skutterudite iridium triphosphide (space group #204)
functional: PET-OMat-S (machine-learned potential)
bulk modulus B_0: 171 GPa

TaNbW2 (space group #216), at 3 GPa
functional: DFT (PBE)
cell volume per atom: 16.7 Å³/atom